Calculated properties

MS0 predicts that Na_Li in LiIrF6 (#148) (substituted fraction x = 1/4) has a spin polarisation near the Fermi level of -92.44 %, a total spin magnetic moment of the cell of 8 μB and a highest spin magnetic moment among all atomic sites of 1.312 μB.
DFT-HSE06 gives the (001) MnPt2Zn8 surface (#71) (10.5 Å slab) (remark: not the ground state; doubtful) a spin polarisation near the Fermi level of -20.29 %.
DFT-r2SCAN gives Al substituting for Cr in Cr2GaN (P63/mmc) (1 in 16) (remark: doubtful: the cells may be in different spin or electronic states, so their differences needn't come from the stated change) a spin polarisation near the Fermi level of 19.45 % and a total spin magnetic moment of the cell of 30.81 μB.
DFT-r2SCAN gives the (111) CrIr3 surface (#221) (6.5 Å slab) (remark: doubtful) a spin polarisation near the Fermi level of 22.01 %.
DFT-r2SCAN predicts that Si_Al in ScV2AlO6 (#146) (substituted fraction x = 1/4) has a spin polarisation near the Fermi level of 100 %, a total spin magnetic moment of the cell of 17 μB and a highest spin magnetic moment among all atomic sites of 1.762 μB.
MS1 predicts that the (101) Co2CuAl3 surface (#123) (8.1 Å slab) has a spin polarisation near the Fermi level of 15.55 % and a highest spin magnetic moment among all atomic sites of 1.460 μB.
DFT-HSE06 predicts that a neutral Co interstitial in LaCoNi (P-6m2) (24-atom cell) has a spin polarisation near the Fermi level of -13.32 %, a total spin magnetic moment of the cell of 15.87 μB and a highest spin magnetic moment among all atomic sites of 1.932 μB.
DFT-HSE06 gives Fe_Pd in PtPd6Ag (#225) (substituted fraction x = 1/24) a spin polarisation near the Fermi level of -61.00 % and a highest spin magnetic moment among all atomic sites of 3.861 μB.
DFT-HSE06 predicts that the (001) FeZn2 surface (#63) (10.5 Å slab) (remark: doubtful) has a spin polarisation near the Fermi level of -23.16 %.
DFT-PBEsol gives the (100) Fe2ZnAl surface (#119) (3.6 Å slab) (remark: doubtful) a spin polarisation near the Fermi level of 9.60 %.
DFT-r2SCAN predicts that Au_Rh in Rh3Co (#194) (substituted fraction x = 1/18) has a spin polarisation near the Fermi level of -15.59 %.
r2SCAN+D3(BJ) predicts that GeTiTe3 (#148) (remark: doubtful) has a spin polarisation near the Fermi level of 64.37 %.
DFT-PBEsol predicts that the (110) ErZn2 surface (#74) (3.7 Å slab) has a spin polarisation near the Fermi level of -79.23 % and a highest spin magnetic moment among all atomic sites of 2.330 μB.
SOGGA predicts that TaVPd6 (#123) (remark: doubtful: the average over energy may be far from the value at the Fermi level itself, and can even change the other way) has a spin polarisation near the Fermi level of 80.65 %.
rVV10 gives an ultrathin sheet of Mn2Ga2Se5 (#164) (1 ML) (remark: not the ground state; doubtful) a spin polarisation near the Fermi level of -0.53 %.
DFT (LDA) gives K2IrO4 (#12) (remark: doubtful: the smearing may have much effect on the result) a spin polarisation near the Fermi level of 60.48 % and a highest spin magnetic moment among all atomic sites of 0.358 μB.